Computed values

According to r2SCAN+rVV10, the etch step (*Si)3SiCl + MeOH(g) → (*Si)3Si(OCH3) + HCl(g) (MeOH replacing Cl) on Cl-terminated Si(111) (one Cl per surface Si atom) (1.15 nm² cell) (remark: its k-points omit Γ, so the gap may be too wide) has a position of the slab's highest filled level prior to reaction, with the vacuum level set to zero of -6.03 eV, a lowest unoccupied level of the slab relative to the vacuum level before reaction of -4.71 eV and a position of the slab's highest occupied electronic level after the step and loss of any gaseous product (vacuum level set to zero) of -5.75 eV.